Calculated properties

| Compound | Space group | System | Method | Result |
|---|---|---|---|---|
| ordered In0.75Ga0.25Se0.75S0.25 | P3m1 | biaxial ε_∥ = +1.2%, (0001) plane | vdW-DF-cx | strain energy 1.946 meV atom⁻¹; average in-plane stress (tensile positive) 0.908 GPa |
| CaCuSe2 | P4/mmm | - | GGA-PBE | compression modulus 51 GPa |